According to PBEsol, Ga7N3As4 (R3) has an effective mass of electrons of 0.04 m0.
At the rVV10 level, triclinic Bi4 Ga1 In3 S4 (P1) shows a ΔHf of -0.4 eV/atom.
According to PET-OMat-S+D3(BJ) (machine-learned potential), tetragonal Al3 B1 N2 P2 (P4̄m2) (biaxial ε∥ = +0.8%, (001) plane) has a minimum optical phonon frequency ω_min at the Γ point (imaginary modes negative) of 171.3 1/cm.
At the TM level, Pd7Co (Fm-3m) shows a calculated band gap Eg of 0.0 eV.